DFT-r2SCAN gives V_Ga (q = 0) (site 3 of 3) in In4Ga3PAs6 (#1) (28-atom cell, from the pure elements) an E_f of 3.77 eV.

r²SCAN+SOC gives V_Zr (q = 0) (site 4 of 4) in HfZr4Nb2N7 (#8) (42-atom cell, from the pure elements) (remark: doubtful: it includes the strain energy of another functional's geometry) an E_f of 2.47 eV.